Within PBE+D3(BJ), AlNbAs2Cl2 in P2/m (at 4 GPa) (remark: doubtful) is found to have an electronic density of states near the Fermi level (within about 0.2 eV) of 0.472 states/eV per atom.

Within optB86b-vdW, CeNi4Si in Cmmm (remark: doubtful) is found to have an electronic density of states near the Fermi level (within about 0.2 eV) of 1.055 states/eV per atom.

Ca4P2O in I4/mmm (+1.5% biaxial strain in the (110) plane) was studied in HSE06@PBE, where its calculated VBM–CBM gap equals 2.23 eV.

Within LDA, the molybdenum vanadium sulfide MoVS4 in P-6m2, no. 187 is found to have a magnetic moment per atom of 0.08 μB per atom.

intermetallic FePt2Ni2 in Imm2, no. 44 was studied in r2SCAN+rVV10, where its electronic density of states near the Fermi level (within about 0.2 eV) equals 0.739 states/eV per atom, its spin polarization near the Fermi level equals -59.39 % and its largest single-site spin moment (m_max) equals 3.174 μ_B.

GeMoN2F4 in Amm2, no. 38 was studied in PBE+D3(BJ), where its ΔE_f equals -1.44 eV atom⁻¹.

the lead mercury telluride PbHgTe2 in R-3m, no. 166 was studied in r2SCAN, where its volume per atom equals 31.4 Å^3/atom.

the scandium indium aluminum nitride ScInAlN3 in P3m1, no. 156 (+2% biaxial (0001) strain at constant perpendicular cell length) was studied in GLLB-SC, where its calculated VBM–CBM gap equals 3.49 eV.